DFT results

Task: estimate the GGA-PBEsol result for Al2NP [P4/mmm].
Answer: E_f -0.28 eV/atom

Q: What does rev-vdW-DF2 give for MgSn5O6 [P4mm]?
A: The E_f is -1.61 eV/atom.

Task: estimate the GGA-PBE result for V2CaO6 [C2/m].
Answer: E_f -2.64 eV/atom
When V2CaO6 (C2/m) is measured, the formation enthalpy is -2.683 eV/atom (298 K).

Task: estimate the optB88-vdW result for ScSbSe2Te [R3m].
Answer: E_f -0.93 eV/atom

Q: What does PBE+D3(BJ) give for AsNbS4 [P-6m2]?
A: The E_f is -0.50 eV/atom.

Task: estimate the GGA-PBE result for AlBiGaScO6 [R3].
Answer: E_f -2.29 eV/atom

Q: What does r2SCAN+rVV10 give for TaMo2TiO8 [Pmm2]?
A: The E_f is -2.30 eV/atom.

Task: estimate the SevenNet-l3i5 (machine-learned potential) result for BAs [P63/mmc] (remark: doubtful: it includes the strain energy of another functional's geometry).
Answer: E_f 0.36 eV/atom